Computed values

Task: estimate the DFT-LDA result for Cu<sub>6</sub>Zn (space group #148).
Answer: DOS near E<sub>F</sub> (about ±0.4 eV) 0.291 states/eV per atom

Q: What does OFR2 give for a neutral Ga-on-Ir antisite (GaIr) in Zr<sub>3</sub>Ir<sub>2</sub>NiZn<sub>2</sub>Ga (space group #8) (cell size N<sub>atoms</sub> = 27)?
A: The DOS near E<sub>F</sub> (about ±0.4 eV) is 0.570 states/eV per atom.

Q: What does rev-vdW-DF2 give for Mo incorporated on the Sc sublattice (MoSc) in ScZrN<sub>2</sub> (space group #123) (1-in-8 replacement)?
A: The DOS near E<sub>F</sub> (about ±0.4 eV) is 0.270 states/eV per atom.

Task: estimate the DFT (r2SCAN) result for Ir incorporated on the Co sublattice (IrCo) in Mn<sub>2</sub>CoZn (space group #99) (1-in-8 replacement).
Answer: DOS near E<sub>F</sub> (about ±0.4 eV) 0.692 states/eV per atom, spin polarization around the Fermi energy 29.75 %, total magnetization of the cell 51.67 μB and max. atomic spin moment m<sub>s</sub> 3.185 μB

Q: What does hybrid DFT (HSE06) give for Ti incorporated on the Hf sublattice (TiHf) in HfNbZn<sub>2</sub> (space group #123) (1-in-8 replacement)?
A: The DOS near E<sub>F</sub> (about ±0.4 eV) is 0.435 states/eV per atom.

Q: What does DFT (r2SCAN) give for Al substituting for Ni in Ti3Ni (space group Imm2) (11.1% Al)?
A: The DOS near E<sub>F</sub> (about ±0.4 eV) is 1.083 states/eV per atom.

Q: What does DFT (r2SCAN) give for Ca<sub>6</sub>GaAu<sub>7</sub> (space group #1) (two solute atoms far from each other)?
A: The DOS near E<sub>F</sub> (about ±0.4 eV) is 0.460 states/eV per atom.

Task: estimate the hybrid DFT (HSE06) result for Nb substituting for Ta (12-fold site) in Ta3B4 (space group Immm) (1 in 15).
Answer: DOS near E<sub>F</sub> (about ±0.4 eV) 0.231 states/eV per atom

Task: estimate the DFT (r2SCAN) result for a neutral Mn-on-Co antisite in CrMn2Co (space group P4/mmm) (32-atom cell) (remark: doubtful).
Answer: DOS near E<sub>F</sub> (about ±0.4 eV) 0.299 states/eV per atom, spin polarization around the Fermi energy 54.50 %, total magnetization of the cell 44.02 μB and max. atomic spin moment m<sub>s</sub> 3.798 μB

Task: estimate the DFT (PBEsol) result for Al incorporated on the Si sublattice (AlSi) in U<sub>4</sub>Re<sub>7</sub>Si<sub>6</sub> (space group #229) (1-in-12 replacement).
Answer: DOS near E<sub>F</sub> (about ±0.4 eV) 0.906 states/eV per atom

Task: estimate the DFT (PBEsol) result for a neutral Ba vacancy (VBa) in Ba<sub>2</sub>IrO<sub>4</sub> (space group #123) (cell size N<sub>atoms</sub> = 28) (remark: not the ground state).
Answer: DOS near E<sub>F</sub> (about ±0.4 eV) 0.442 states/eV per atom, spin polarization around the Fermi energy 16.49 %, total magnetization of the cell 9.91 μB and max. atomic spin moment m<sub>s</sub> 0.989 μB

Q: What does DFT (r2SCAN) give for a neutral Au-on-Cu antisite (AuCu) (next to 4 Au and 8 Cu) in AuCu<sub>3</sub> (space group #47) (cell size N<sub>atoms</sub> = 32)?
A: The DOS near E<sub>F</sub> (about ±0.4 eV) is 0.280 states/eV per atom.

Task: estimate the DFT (PBEsol) result for neutral interstitial C (C<sub>i</sub>) in MgIn<sub>5</sub>Se<sub>8</sub> (space group #119) (cell size N<sub>atoms</sub> = 28).
Answer: DOS near E<sub>F</sub> (about ±0.4 eV) 0.127 states/eV per atom

Task: estimate the DFT (r2SCAN) result for CV2 (space group Pbcn).
Answer: DOS near E<sub>F</sub> (about ±0.4 eV) 0.586 states/eV per atom

Task: estimate the DFT (PBEsol) result for Au substituting for Pt (next to 4 Mn, 6 Ni and 2 Pt) in MnFePt2Ni4 (space group Pmm2) (1 in 8).
Answer: DOS near E<sub>F</sub> (about ±0.4 eV) 0.771 states/eV per atom, spin polarization around the Fermi energy -19.51 %, total magnetization of the cell 38.58 μB and max. atomic spin moment m<sub>s</sub> 3.509 μB

Task: estimate the hybrid DFT (HSE06) result for L12 PtNi<sub>3</sub> (remark: doubtful: the cells may be in different spin or electronic states, so their differences needn't come from the stated change).
Answer: DOS near E<sub>F</sub> (about ±0.4 eV) 0.521 states/eV per atom, spin polarization around the Fermi energy -54.32 % and max. atomic spin moment m<sub>s</sub> 0.940 μB